Q: What does DFT-PBEsol give for ZnMgSi₂O₆ (R3, No. 146) (+1.5% biaxial strain in the (10-10) plane, other dimensions held)?
A: The mean NN distance is 1.830 Å, the shortest O–X distance (X in the first shell) is 1.772 Å and the maximum distance from O to its first-shell neighbors is 2.036 Å.